{"formula": "GaAl4PSb4", "sg": "Imm2, #44", "xc": "HISS", "calculated band gap [eV]": 1.40}
{"formula": "Ag2HgGeSe2Te2", "sg": "Fmm2", "case": "(110) surface, 15.3 Å film", "xc": "HSE06", "calculated band gap [eV]": 1.39}
{"formula": "La3Rh2In3", "sg": "P-62m, #189", "xc": "vdW-DF-cx", "calculated band gap [eV]": 0.00}
{"formula": "Pd2AsTe", "sg": "P21/c", "case": "(010) surface, 9.7 Å film", "xc": "HSE12s", "calculated band gap [eV]": 0.00}
{"formula": "Zr3NbBi", "case": "(001) film, about 11 Å thick (on the ordered crystal's own axes), with Sb for the outermost Bi", "xc": "HSE06", "calculated band gap [eV]": 0.00}
{"formula": "Ta2NbW6Al3", "sg": "Immm, #71", "xc": "HSE06", "remark": "doubtful: it relaxed to a cell whose proportions differ from the given one's by over 8%", "calculated band gap [eV]": 0.00}
{"formula": "PdPtGe2S8", "sg": "C2/m", "xc": "HSE06+D3", "calculated band gap [eV]": 1.24}
{"formula": "(110) Pt2Ag3 surface", "sg": "P4_2/m, #84", "case": "8.9 Å film", "xc": "HSE06", "calculated band gap [eV]": 0.00}